First-principles data

crystal & space group & case & functional & remark & result \\
\hline
AlN & - & substitutional Sb on the N site, net spin 2 μB at charge +2 and 1 μB at charge +1 & DD-r2SCAN & the spin is unsure; from an extrapolated curve; such barriers missed their lab check, and real ones can be far lower & classical capture barrier from the configuration-coordinate curves (hole capture at charge +1) 0.58 eV \\
MgO & Fm-3m & Sn on Mg's site, net spin 1 μB at charge +1 and 0 μB at charge 0 & HSE06 & one charge is never the lowest (negative U); such barriers missed their lab check, and real ones can be far lower & classical capture barrier from the configuration-coordinate curves (electron capture at charge +1) 0.16 eV; Marcus capture barrier (electron capture at charge +1) 0.14 eV; classical capture barrier from the configuration-coordinate curves (hole capture at charge 0) 1.96 eV; Marcus capture barrier (hole capture at charge 0) 1.62 eV \\
alpha-Al₂O₃ & - & defect pair of substitutional C on the O site and the H interstitial, net spin 1 μB at charge 0 and 0 μB at charge -1 & HISS & from an extrapolated curve; such barriers missed their lab check, and real ones can be far lower & classical capture barrier from the configuration-coordinate curves (hole capture at charge -1) 2.39 eV \\
hexagonal La₂O₃ & - & substitutional vanadium on the La site, net spin 1 μB at charge +1 and 2 μB at charge 0 & r²SCAN & from an extrapolated curve; such barriers missed their lab check, and real ones can be far lower & classical capture barrier from the configuration-coordinate curves (electron capture at charge +1) 0.06 eV \\
diamond-cubic Ge & Fd-3m & B on Ge's site next to a vacancy of Ge, net spin 1 μB at charge 0 and 0 μB at charge -1 & HSE06 & the spin is unsure; the pair isn't bound at some charges; from an extrapolated curve; such barriers missed their lab check, and real ones can be far lower & classical capture barrier from the configuration-coordinate curves (hole capture at charge -1) 0.01 eV \\
4H-SiC & - & defect pair of substitutional N on the C site and the C vacancy, on the hexagonal site of C and the quasi-cubic site of C, net spin 0 μB at charge +3 and 1 μB at charge +2, in a metastable form at charge +2 & HSE06 & the pair isn't bound at some charges; from an extrapolated curve; such barriers missed their lab check, and real ones can be far lower & classical capture barrier from the configuration-coordinate curves (electron capture at charge +3) 1.26 eV \\
β-Si₃N₄ & - & defect pair of substitutional C on the Si site and substitutional Ge on the Si site, net spin 0 μB at charge -2 and 1 μB at charge -3, in a metastable form at charge -2 & HISS & one charge is never the lowest (negative U); one vibration describes it poorly; the carrier changes its orbital on the way; such barriers missed their lab check, and real ones can be far lower & classical capture barrier from the configuration-coordinate curves (electron capture at charge -2) 0.97 eV \\
CaF2 & Fm-3m & La on Ca's site, net spin 0 μB at charge -1 and 1 μB at charge -2 & HSE06 & a lower electronic state was found; such barriers missed their lab check, and real ones can be far lower & classical capture barrier from the configuration-coordinate curves (electron capture at charge -1) 0.23 eV; Marcus capture barrier (electron capture at charge -1) 0.23 eV \\
beta-Ga2O3 & C2/m & interstitial H next to interstitial O, net spin 0 μB at charge +1 and 1 μB at charge 0 & HISS & a lower electronic state was found; one charge is never the lowest (negative U); one vibration describes it poorly; the host also self-traps holes; such barriers missed their lab check, and real ones can be far lower & classical capture barrier from the configuration-coordinate curves (hole capture at charge 0) 0.00 eV \\
rutile TiO₂ & - & H interstitial, net spin 0 μB at charge +1 and 1 μB at charge 0 & HSE06 & depends on the cell's size; from an extrapolated curve; such barriers missed their lab check, and real ones can be far lower & classical capture barrier from the configuration-coordinate curves (electron capture at charge +1) 0.12 eV; Marcus capture barrier (electron capture at charge +1) 0.13 eV \\
monoclinic ZrO2 & P21/c & La on Zr's site, net spin 1 μB at charge 0 and 0 μB at charge -1 & DD-r2SCAN & the same atoms are lower as another defect; the host also self-traps holes; from an extrapolated curve; such barriers missed their lab check, and real ones can be far lower & classical capture barrier from the configuration-coordinate curves (hole capture at charge -1) 0.00 eV; Marcus capture barrier (hole capture at charge -1) 0.01 eV \\
HfZrO4 & Pc & vacancy of Hf, net spin 0 μB at charge 0 and 1 μB at charge -1 & r²SCAN & the same atoms are lower as another defect; a lower electronic state was found; the carrier changes its orbital on the way; one vibration describes it poorly; the host also self-traps holes; such barriers missed their lab check, and real ones can be far lower & classical capture barrier from the configuration-coordinate curves (hole capture at charge -1) 0.45 eV \\